Calculated properties

Formula	Theory	Remark	Result
amorphous La–Hf–Zr–O (17.4 at.% La, 15.9 at.% Hf, 2.9 at.% Zr and 63.8 at.% O)	r²SCAN+rVV10	a learned potential made the glass	density 7.460 g/cm³; Young's modulus 111 GPa; mean coordination of the cations 6.57; mean bond length 2.304 Å; formation energy -3.76 eV/atom
amorphous GeSiSeS (atomic ratio Ge:Si:Se:S = 33:8:29:30)	r²SCAN+rVV10	a learned potential made the glass	density 3.665 g/cm³; Young's modulus 22.9 GPa; mean coordination 2.78; mean bond length 2.335 Å; formation energy -0.276 eV/atom
amorphous W4Cu	r2SCAN	a learned potential made the glass	density 17.13 g/cm³; mean coordination 12.6; mean bond length 2.815 Å; formation energy 0.446 eV/atom
amorphous GeAsSe (atomic ratio Ge:As:Se = 21:42:37)	r²SCAN+rVV10	a learned potential made the glass	density 4.614 g/cm³; Young's modulus 26.0 GPa; mean coordination 2.85; mean bond length 2.445 Å; formation energy -0.0442 eV/atom
amorphous FeCoNiB (atomic ratio Fe:Co:Ni:B = 56:16:16:12)	r2SCAN	a learned potential made the glass	density 7.848 g/cm³; mean coordination 12.3; mean bond length 2.490 Å; formation energy 0.0447 eV/atom
amorphous Si–Al–O–N (30.8 at.% Si, 11.4 at.% Al, 16.2 at.% O and 41.6 at.% N)	r²SCAN+rVV10	a learned potential made the glass	density 3.007 g/cm³; Young's modulus 207 GPa; mean coordination of the cations 4.07; mean bond length 1.761 Å; formation energy -1.60 eV/atom
amorphous GeAsTe (atomic ratio Ge:As:Te = 21:42:37)	r²SCAN+rVV10	a learned potential made the glass	density 5.161 g/cm³; Young's modulus 24.9 GPa; mean coordination 2.85; mean bond length 2.567 Å; formation energy 0.0769 eV/atom
amorphous GeAsTe (atomic ratio Ge:As:Te = 11.5:24:64.5)	a learned potential	-	density 5.319 g/cm³; number density 29.49 atoms/nm³; mean coordination 2.594
amorphous GeAsTeSe (atomic ratio Ge:As:Te:Se = 14:14:14:58)	r²SCAN+rVV10	a learned potential made the glass	density 4.494 g/cm³; Young's modulus 14.9 GPa; mean coordination 2.44; mean bond length 2.444 Å; formation energy -0.0793 eV/atom
amorphous La–Hf–Zr–O (18.2 at.% La, 10.5 at.% Hf, 7.6 at.% Zr and 63.6 at.% O)	r²SCAN+rVV10	a learned potential made the glass	density 6.972 g/cm³; Young's modulus 105 GPa; mean coordination of the cations 6.64; mean bond length 2.318 Å; formation energy -3.75 eV/atom
amorphous In–Ga–Ge–O (19.7 at.% In, 16.5 at.% Ga, 3.1 at.% Ge and 60.6 at.% O)	r²SCAN+rVV10	a learned potential made the glass	density 6.080 g/cm³; Young's modulus 109 GPa; mean coordination of the cations 5.18; mean bond length 2.036 Å; formation energy -1.88 eV/atom
amorphous Zr66La19Hf15 oxide	r²SCAN+rVV10	a learned potential made the glass	density 6.183 g/cm³; Young's modulus 121 GPa; mean coordination of the cations 6.58; mean bond length 2.205 Å; formation energy -3.71 eV/atom
amorphous Hf67Ta25Al8 oxide	r²SCAN+rVV10	a learned potential made the glass	density 8.738 g/cm³; Young's modulus 134 GPa; mean coordination of the cations 6.20; mean bond length 2.062 Å; formation energy -3.50 eV/atom
amorphous Si–B–P–O (20 at.% Si, 6.7 at.% B, 6.7 at.% P and 66.7 at.% O)	r²SCAN+rVV10	a learned potential made the glass	density 2.179 g/cm³; Young's modulus 43.9 GPa; mean coordination of the cations 3.83; mean bond length 1.566 Å; formation energy -2.72 eV/atom
amorphous Zr36Al26La26Ti12 oxide	r²SCAN+rVV10	a learned potential made the glass	density 5.037 g/cm³; Young's modulus 107 GPa; mean coordination of the cations 6.02; mean bond length 2.174 Å; formation energy -3.55 eV/atom
amorphous La–Zr–O (21.4 at.% La, 15.5 at.% Zr and 63.1 at.% O)	r²SCAN+rVV10	a learned potential made the glass	density 5.915 g/cm³; Young's modulus 97.9 GPa; mean coordination of the cations 6.50; mean bond length 2.332 Å; formation energy -3.72 eV/atom